Simulation summary

Task: estimate the r2SCAN result for a neutral Cu-on-Ni antisite in HfNiCuIn (P-3m1) (32-atom cell, from the pure elements).
Answer: E_f 0.4 eV

Task: estimate the HSE06 result for a neutral F vacancy defect in a sheet of CuF₃ (in the fluorine-rich limit, using a cell of 32 atoms) (remark: doubtful: two programs disagree under PBEsol).
Answer: E_f 1.6 eV

Q: What does r²SCAN+D3(BJ) give for a neutral Zr vacancy defect in Zr₂Pt₃Se₁₀ (P-3m1) (45-atom supercell, referenced to the pure elements)?
A: The E_f is 7.7 eV.

Q: What does PET-MAD-S 1.6 (machine-learned potential) give for a neutral Rb vacancy defect in FrRbSb₃ (Fmmm) (30-atom supercell, referenced to the pure elements)?
A: The E_f is 2.3 eV.

Task: estimate the r²SCAN+rVV10 result for a neutral Zr-on-Pb antisite defect in Zr₅Pb₃Sb (P6₃/mcm) (36-atom supercell, referenced to the pure elements).
Answer: E_f 1.9 eV

Q: What does r2SCAN give for a neutral O interstitial in V3Zn2N (P4132) (24-atom cell, from the pure elements)?
A: The E_f is -0.4 eV.

Q: What does HSE06 give for a neutral Ni vacancy (7-fold site) in SrNi3Si2 (P63/mmc) (36-atom cell, from the pure elements) (remark: doubtful: it includes the strain energy of another functional's geometry)?
A: The E_f is 1.4 eV.

Task: estimate the r2SCAN result for a neutral In-on-Se antisite defect in In₃SbSe₂ (I4/mmm) (30-atom supercell, referenced to the pure elements).
Answer: E_f 1.4 eV

Task: estimate the r²SCAN-L result for a neutral Pt vacancy (site 4 of 4) in Mg2Pt9Ga (P4/mmm) (24-atom cell, from the pure elements) (remark: doubtful: it includes the strain energy of another functional's geometry).
Answer: E_f 0.8 eV

Q: What does PET-OMat-S (machine-learned potential) give for a neutral Pd vacancy defect (site 1 of 5) in Mn₃Pd₁₂Sb (P4/mmm) (32-atom supercell, referenced to the pure elements)?
A: The E_f is 1.4 eV.

Q: What does r²SCAN+rVV10 give for a neutral Se vacancy defect (site 1 of 3) in TaW₃S₂Se₆ (Pmm2) (24-atom supercell, referenced to the pure elements)?
A: The E_f is 3.4 eV.

Task: estimate the PBEsol result for a neutral Au-on-Sc antisite defect (14-fold site) in Sc₄AuAg₂In (R-3m) (32-atom supercell, referenced to the pure elements).
Answer: E_f 0.2 eV

Q: What does PET-OMAD-S (machine-learned potential) give for a neutral Ga vacancy defect in BaZnGa (P6₃/mmc) (24-atom supercell, referenced to the pure elements)?
A: The E_f is 1.0 eV.

Task: estimate the r2SCAN result for a neutral Sn vacancy defect in Cu₄In₃Sn (Pmm2) (32-atom supercell, referenced to the pure elements).
Answer: E_f 1.2 eV

Q: What does HSE06 give for a neutral La-on-Y antisite defect in Na₂LaYSe₄ (P2/m) (32-atom supercell, referenced to the pure elements) (remark: doubtful: it includes the strain energy of another functional's geometry)?
A: The E_f is -0.1 eV.

Task: estimate the LDA result for a neutral Cu vacancy defect (next to 4 In and 8 Ni) in Ni₅Cu₃In₄ (P2/m) (24-atom supercell, referenced to the pure elements) (remark: doubtful: it includes the strain energy of another functional's geometry).
Answer: E_f 1.4 eV

Task: estimate the r2SCAN result for a neutral Zn-on-Ni antisite defect (site 2 of 2) in Ni₄ZnO₈ (R-3m) (26-atom supercell, referenced to the pure elements) (remark: not the ground state).
Answer: E_f 1.0 eV

Q: What does r2SCAN give for a neutral Au vacancy defect (next to 2 Au and 10 Cu) in Au₅Cu₇ (C2/m) (in the gold-rich limit, using a cell of 36 atoms)?
A: The E_f is 1.3 eV.

Q: What does HSE06 give for a neutral Mo interstitial in MoPt₂Si₃ (Pmc2₁) (24-atom supercell, referenced to the pure elements) (remark: doubtful: it includes the strain energy of another functional's geometry)?
A: The E_f is 4.2 eV.

Q: What does r2SCAN give for a neutral Bi-on-P antisite defect in CaMg₂PBi (P3m1) (45-atom supercell, referenced to the pure elements)?
A: The E_f is 1.0 eV.

Task: estimate the r²SCAN+rVV10 result for a neutral Pt vacancy in TiPtS2Se2 (Pm) (24-atom cell, from the pure elements).
Answer: E_f 2.5 eV

Task: estimate the PBEsol result for a neutral K interstitial in KGeF₂Cl (P2₁/m) (40-atom supercell, referenced to the pure elements).
Answer: E_f 0.0 eV

Task: estimate the r²SCAN+rVV10 result for a neutral P vacancy (next to 2 Al and 2 Ga) in Ga4Al2N3P3 (P2) (24-atom cell, from the pure elements).
Answer: E_f 1.6 eV

Task: estimate the HSE06 result for a neutral Pd-on-Sc antisite defect in Sc₂PtPd (Fm-3m) (32-atom supercell, referenced to the pure elements) (remark: doubtful: it includes the strain energy of another functional's geometry).
Answer: E_f 0.6 eV

Q: What does HSE06 give for a neutral V vacancy (next to 4 Cr and 4 Ru) in V4Cr3Ru (Pmmm) (32-atom cell, from the pure elements) (remark: doubtful: it includes the strain energy of another functional's geometry)?
A: The E_f is 4.6 eV.

Q: What does HSE06 give for a neutral In vacancy defect (site 3 of 3) in In₆AlSb₇ (I-4m2) (28-atom supercell, referenced to the pure elements) (remark: doubtful: it includes the strain energy of another functional's geometry)?
A: The E_f is 3.4 eV.

Task: estimate the PBEsol result for a neutral Al-on-As antisite defect (next to 6 In) in In₂AlAs₃ (P-3m1) (24-atom supercell, referenced to the pure elements).
Answer: E_f 0.8 eV

Q: What does MS0 give for a neutral S interstitial in ordered Mg₀.₄Zn₀.₆S (Imm2) (30-atom supercell, referenced to the pure elements) (remark: doubtful: it includes the strain energy of another functional's geometry)?
A: The E_f is 1.8 eV.

Q: What does r²SCAN+SOC give for a neutral In interstitial in RhIn₄ (P2/m) (in the indium-rich limit, using a cell of 30 atoms) (remark: doubtful: it includes the strain energy of another functional's geometry)?
A: The E_f is 0.6 eV.

Task: estimate the HSE06 result for a neutral N vacancy defect in Ca₂NI (P6₃/mmc) (32-atom supercell, referenced to the pure elements) (remark: doubtful: it includes the strain energy of another functional's geometry).
Answer: E_f 3.8 eV

Q: What does r2SCAN give for a neutral S vacancy in tavorite LiFeSO4F (P-1) (32-atom cell, from the pure elements) (remark: doubtful)?
A: The E_f is 5.6 eV.

Q: What does HSE06 give for a neutral Cd vacancy (site 1 of 2) in Cd3Zn2Te5 (I-4m2) (30-atom cell, from the pure elements) (remark: doubtful: it includes the strain energy of another functional's geometry)?
A: The E_f is 3.5 eV.